Q: What does HSE06-D3(BJ)//r2SCAN+rVV10 give for the reaction F* + H* → HF(g) (recombinative desorption) at facing atoms of two dimer rows (Ge-F and Ge-H) on otherwise hydrogen-terminated Si(001)-2×1 surface (2.36 nm² supercell) (remark: its k-points omit Γ, so the gap may be too wide)?
A: The computed gap of the thin slab with its surface states (before the step) is 2.41 eV, the highest occupied level of the slab (before the step, relative to vacuum) is -5.80 eV, the lowest unoccupied level of the slab (before the step, relative to vacuum) is -3.38 eV and the computed gap of the thin slab with its surface states (at the transition state) is 1.60 eV.

Task: estimate the LAK on r2SCAN geometries result for a Zn atom (bonded to 6 O; 2.56 Å from the defect) at interstitial H (charge +1; as a hydroxyl; nearest metals In at 2.4 Å, Zn at 2.5 Å, Zn at 2.6 Å, In at 2.6 Å and In at 2.6 Å) in amorphous In-Ga-Zn oxide (In:Ga:Zn = 3:1:1) (remark: such values missed their lab check; a learned potential made the glass).
Answer: quadrupole coupling C_Q of ⁶⁷Zn -15.8 MHz

Q: What does HSE06 hybrid DFT give for Bi on Ge's site next to interstitial O in diamond-cubic Ge [Fd-3m] (net spin 1 μB at charge 0 and 0 μB at charge -1) (remark: one charge is never the lowest (negative U); the pair isn't bound at some charges; such barriers missed their lab check, and real ones can be far lower)?
A: The Marcus capture barrier (electron capture at charge 0) is 0.01 eV and the Marcus capture barrier (hole capture at charge -1) is 0.00 eV.

Q: What does HSE06 at r2SCAN's lattice give for the silicon–silicon complex (Si_{Hf}–Si_{Hf}) in hafnium oxide [#29] (q = -2, point group C1)?
A: The mean distance from Si to 3 O neighbours (for the defect's Si with the shorter distance to its nearest O) is 1.656 Å and the mean distance from Si to 3 O neighbours (for the defect's Si with the longer distance to its nearest O) is 1.659 Å.

Task: estimate the B2GP-PLYP-D3(BJ)//ωB97X-D3(BJ) result for gaseous IrCp(NCMe) (name: (acetonitrile)(cyclopentadienyl)iridium) (remark: not checked against measurements; the ion may have a lower form).
Answer: adiabatic electron affinity 0.55 eV

Q: What does r2SCAN meta-GGA give for iodine interstitial migration in cobalt monosilicide [#198] (I kicks out a host Si in its rest configuration, highest-energy saddle point for 3D diffusion, 4×Co and 2×Si around I, displaced host Co and Si)?
A: The Bader charge of I is -0.47 e and the Bader volume of I is 17.5 Å³.

Task: estimate the BEEF-vdW on rev-vdW-DF2 geometries result for an ordered monolayer of the amine C12H27N (R-NH2 → RNH2*, R = dodecyl) on bare Pt(111) surface (remark: not checked against measurements; a small difference, which magnifies errors).
Answer: reaction energy per added molecule (on going from 3.75 to 4.28 per nm², negative if favourable) 0.2 eV and reaction energy per added molecule (on going from 4.28 to 5.00 per nm², negative if favourable) -0.2 eV

Task: estimate the r2SCAN meta-GGA result for an In atom (bonded to 5 O; 3.31 Å from the defect) at an O vacancy with one H 2.6 Å away (charge -1; as H on metal; the missing O was bonded to 3 In and 1 Zn; the metals nearest to the vacant site are Ga at 1.7 Å, In at 1.7 Å, In at 2.5 Å, In at 2.9 Å and Zn at 3.2 Å) in amorphous In-Ga-Zn-O (In:Ga:Zn = 4:1:1) (remark: not checked against measurements; a learned potential made the glass; metals trap two of the electrons, and in HSE06 such forms are almost never as stable as charge +1; without the cell's charged background, about 0.2 eV higher per unit of positive charge; with the core hole its sign may differ).
Answer: initial-state In 1s binding-energy shift (relative to its element's mean in the defect-free film) -0.39 eV and initial-state In 1s binding-energy shift (relative to the same atom without the defect) -0.05 eV

Q: What does DD-PBE0 on r2SCAN geometries give for W interstitial in a-HfAl2O5 (q = +2, midgap Fermi level, mean over the most stable site in each supercell) (remark: not checked against measurements; a learned potential made the glass)?
A: The solution energy (against a free W atom) is -4.82 eV.

Q: What does G0W0@ωB97X-D3(BJ)//ωB97X-D3(BJ) give for gaseous CrBr2 (name: chromium dibromide) (remark: not checked against measurements)?
A: The binding energy of occupied level 1 (counted from the highest, with levels of like energy grouped) is 9.8 eV, the binding energy of occupied level 2 (counted from the highest, with levels of like energy grouped) is 10.3 eV, the binding energy of occupied level 3 (counted from the highest, with levels of like energy grouped) is 10.8 eV, the binding energy of occupied level 4 (counted from the highest, with levels of like energy grouped) is 10.9 eV, the binding energy of occupied level 5 (counted from the highest, with levels of like energy grouped) is 11.0 eV and the binding energy of occupied level 6 (counted from the highest, with levels of like energy grouped) is 11.0 eV.

Task: estimate the r2SCAN meta-GGA result for an In atom (bonded to 5 O at 2.03 to 2.32 Å) in a-In2O3 (quenched, defect-free, sample ID 7) (remark: such values missed their lab check, which had only other elements; a learned potential made the glass).
Answer: quadrupole coupling C_Q of ¹¹⁵In -247 MHz and field-gradient asymmetry η 0.55

Task: estimate the r2SCAN ΔSCF on r2SCAN+rVV10 geometries result for an Al atom (in C2H6Al; bonded to 2 C, and to 2 O of the surface) of the adsorbed product of the step O-H* + AlMe3 → O-AlMe2* + CH4 on (0001) face of low quartz (α-SiO2), terminated by geminal silanols at 9.7 per nm² (0.70 nm⁻² coverage) (remark: not checked against measurements; the product may have lower forms).
Answer: core-level Al 2p3/2 binding-energy shift (relative to Al bonded to 3 C in gaseous AlMe3) -0.61 eV, initial-state part of the Al 2p3/2 shift (relative to Al bonded to 3 C in gaseous AlMe3) 0.15 eV and final-state (screening) part of the Al 2p3/2 shift (relative to Al bonded to 3 C in gaseous AlMe3) -0.76 eV

Q: What does optB88-vdW//rev-vdW-DF2 give for the elementary step CO2* → CO* + O* on Si-terminated MoSi2(112) (tetragonal phase) at an initial O* coverage of 12.1 nm⁻² (surface cell area 1.24 nm²) (remark: the same calculation in rev-vdW-DF2 missed its lab check on clean surfaces' barriers; the surface itself rearranges; the layer rearranges into a higher form than its reference, and a lower one may exist; the layer has a lower arrangement that the search missed; the barrier may be too high, as the path starts above the reactants' lowest state; may include a further rebuilding of the surface)?
A: The activation barrier from the adsorbed reactant is 0.71 eV.

Task: estimate the RPBE result for diffusion of the pair of substitutional W and a vacancy on Al sites along the Σ5 (210)[001] symmetric tilt grain boundary in L12 Al3Sc (remark: not checked against measurements).
Answer: migration barrier (along [001]) 1.37 eV, migration barrier (along [1-20]) 1.96 eV, migration barrier in the easiest direction minus the bulk's -0.80 eV and migration barrier in the easiest direction minus the bulk's, plus the segregation energy -1.95 eV

Q: What does RPBE//rev-vdW-DF2 give for the loss of one H atom from adsorbed CH3CH2I to the Mo(110) surface, leaving CH3CHI* and H*, at a bromine precoverage of 5.3 atoms per nm² (surface cell area 1.12 nm²) (remark: an adsorbed state may be short-lived; the layer rearranges into a higher form than its reference, and a lower one may exist; the path may rise further; only an estimate, as no saddle converged; further bonds break past the saddle; the top lies below the separated reactants or products)?
A: The reverse activation barrier from the separately adsorbed products is -1.49 eV.

Q: What does r2SCAN meta-GGA give for a hydrogen substitutional on phosphorus in zincblende boron phosphide [#216] (-1 charge state, spin 1/2, H relaxed off-center)?
A: The on-site force constant of H (softest direction) is 2.5 eV/Å², the on-site force constant of H (intermediate direction) is 2.8 eV/Å² and the on-site force constant of H (stiffest direction) is 22.1 eV/Å².